DFT results

When Co₃PdPt(11-20) surface in R3m, no. 160 (5.3 Å thick) is calculated with PBEsol+DMFT, the maximum long-time d-shell magnetic moment in the paramagnetic phase is 1.739 μB, the highest instantaneous on-site magnetic moment of the d electrons is 1.948 μB and the quasi-particle mass in units of the bare band mass is 4.086.
When CoFe in Pm-3m is calculated with PBEsol+DMFT, the maximum long-time d-shell magnetic moment in the paramagnetic phase is 2.308 μB and the highest instantaneous on-site magnetic moment of the d electrons is 2.614 μB.
When neutral antisite P on the Fe sublattice in hexagonal FeMnP (27-atom simulation cell) is calculated with PBEsol+DMFT, the maximum long-time d-shell magnetic moment in the paramagnetic phase is 2.809 μB and the highest instantaneous on-site magnetic moment of the d electrons is 3.132 μB.
We ran PBEsol+DMFT on Au at the Mg position (4-fold site) in MgO₄V₂ in R3m, no. 160 (1-in-4 replacement) and found that its maximum long-time d-shell magnetic moment in the paramagnetic phase is 1.945 μB and its highest instantaneous on-site magnetic moment of the d electrons is 2.160 μB.
When Ni8P in I4/mmm is calculated with PBEsol+DMFT, the maximum long-time d-shell magnetic moment in the paramagnetic phase is 0.193 μB, the highest instantaneous on-site magnetic moment of the d electrons is 1.029 μB and the quasi-particle mass in units of the bare band mass is 1.826.
When Ag at the Mg position in MgNi₄Sb in F-43m, no. 216 (1-in-4 replacement) is calculated with PBEsol+DMFT, the maximum long-time d-shell magnetic moment in the paramagnetic phase is 0.156 μB and the highest instantaneous on-site magnetic moment of the d electrons is 0.991 μB.
We ran PBEsol+DMFT on Na₂NiO₄Sn in P2/m, no. 10 and found that its maximum long-time d-shell magnetic moment in the paramagnetic phase is 1.889 μB and its highest instantaneous on-site magnetic moment of the d electrons is 1.919 μB.
We ran PBEsol+DMFT on CCr₂Ga MAX phase in P6₃/mmc, no. 194 and found that its maximum long-time d-shell magnetic moment in the paramagnetic phase is 0.365 μB and its highest instantaneous on-site magnetic moment of the d electrons is 1.949 μB.
When Co₃NiPd in R3m, no. 160 is calculated with PBEsol+DMFT, the maximum long-time d-shell magnetic moment in the paramagnetic phase is 1.108 μB and the highest instantaneous on-site magnetic moment of the d electrons is 1.730 μB.
When a neutral vacancy on the O sublattice (3-fold site) in LiMnO₄P in Cmcm, no. 63 (28-atom simulation cell) is calculated with PBEsol+DMFT (remark: not the ground state), the maximum long-time d-shell magnetic moment in the paramagnetic phase is 4.869 μB and the highest instantaneous on-site magnetic moment of the d electrons is 4.882 μB.
We ran PBEsol+DMFT on F₃V in Pm-3m, no. 221 and found that its maximum long-time d-shell magnetic moment in the paramagnetic phase is 1.960 μB and its highest instantaneous on-site magnetic moment of the d electrons is 2.079 μB.
We ran PBEsol+DMFT on CuFePd₂ in I4/mmm, no. 139 and found that its maximum long-time d-shell magnetic moment in the paramagnetic phase is 2.869 μB and its highest instantaneous on-site magnetic moment of the d electrons is 2.985 μB.
We ran PBEsol+DMFT on a neutral Al vacancy (next to 6 Al and 6 Ta) in TaCrAlC in P-6m2 (32-atom cell) and found that its maximum long-time d-shell magnetic moment in the paramagnetic phase is 0.479 μB and its highest instantaneous on-site magnetic moment of the d electrons is 2.001 μB.
When VSnSe4 in P-1 is calculated with PBEsol+DMFT, the maximum long-time d-shell magnetic moment in the paramagnetic phase is 1.012 μB, the highest instantaneous on-site magnetic moment of the d electrons is 2.015 μB and the quasi-particle mass in units of the bare band mass is 1.734.
When IrLaRhSb₂(100) surface in P4/nmm, no. 129 (4.6 Å thick) is calculated with PBEsol+DMFT, the maximum long-time d-shell magnetic moment in the paramagnetic phase is 0.033 μB, the highest instantaneous on-site magnetic moment of the d electrons is 1.168 μB and the quasi-particle mass in units of the bare band mass is 1.017.
When Cu at the Ni position in CaNi₂O₅ in Cmcm, no. 63 (x_Cu = 25%) is calculated with PBEsol+DMFT (remark: not the ground state), the maximum long-time d-shell magnetic moment in the paramagnetic phase is 1.150 μB and the highest instantaneous on-site magnetic moment of the d electrons is 1.543 μB.
When Mn substituting for Ti in TiCr2 in Fd-3m (1 in 8) is calculated with PBEsol+DMFT, the maximum long-time d-shell magnetic moment in the paramagnetic phase is 2.040 μB and the highest instantaneous on-site magnetic moment of the d electrons is 2.855 μB.
When Ni at the Cu position in tetragonal spinel Cu₂GeO₄ (1-in-8 replacement) is calculated with PBEsol+DMFT (remark: not the ground state), the maximum long-time d-shell magnetic moment in the paramagnetic phase is 1.866 μB and the highest instantaneous on-site magnetic moment of the d electrons is 1.901 μB.
When Ga at the Nb position (next to 3 S and 3 Se) in Nb₂S₇SeSn₂ in P3m1, no. 156 (1-in-6 replacement) is calculated with PBEsol+DMFT, the maximum long-time d-shell magnetic moment in the paramagnetic phase is 0.287 μB and the highest instantaneous on-site magnetic moment of the d electrons is 1.698 μB.
We ran PBEsol+DMFT on the (100) surface of CaMnRhP2 in I-4m2 (7.9 Å film) and found that its maximum long-time d-shell magnetic moment in the paramagnetic phase is 2.805 μB and its highest instantaneous on-site magnetic moment of the d electrons is 3.095 μB.
When Al at the Co position in Co₃CuS₈ in R-3, no. 148 (1-in-6 replacement) is calculated with PBEsol+DMFT, the maximum long-time d-shell magnetic moment in the paramagnetic phase is 0.776 μB and the highest instantaneous on-site magnetic moment of the d electrons is 1.502 μB.
When Pb at the Mo position in Fe₄MoPt in F-43m, no. 216 (1-in-4 replacement) is calculated with PBEsol+DMFT, the maximum long-time d-shell magnetic moment in the paramagnetic phase is 1.713 μB and the highest instantaneous on-site magnetic moment of the d electrons is 2.331 μB.
We ran PBEsol+DMFT on FeIn2Se4 in I-42m and found that its maximum long-time d-shell magnetic moment in the paramagnetic phase is 3.313 μB and its highest instantaneous on-site magnetic moment of the d electrons is 3.389 μB.
We ran PBEsol+DMFT on AlB₂Fe₂(101) surface in P4/mbm, no. 127 (8.8 Å thick) and found that its maximum long-time d-shell magnetic moment in the paramagnetic phase is 0.842 μB, its highest instantaneous on-site magnetic moment of the d electrons is 1.871 μB and its quasi-particle mass in units of the bare band mass is 1.901.